First-principles data

crystal	theory	remark	lg(k′/s⁻¹) at 200 °C and 100 Pa coreactant partial pressure, pseudo-first-order	lg(k′/s⁻¹) at 300 °C and 100 Pa coreactant partial pressure, pseudo-first-order	lg(k′/s⁻¹) at 400 °C and 100 Pa coreactant partial pressure, pseudo-first-order
the gas-phase reaction Ge(OMe)4 + NH3 → Ge(NH2)(OMe)3 + MeOH	transition-state theory on PBE0-D3(BJ)	not checked against measurements; the barrier from the reactants' complex may be much higher	-4.8	-3.6	-2.6
gas-phase reaction CdMe2 + H2O → CdMe(OH) + CH4	transition-state theory on PBE0-D3(BJ)	not checked against measurements; the barrier from the reactants' complex may be much higher	-4.8	-3.2	-2.1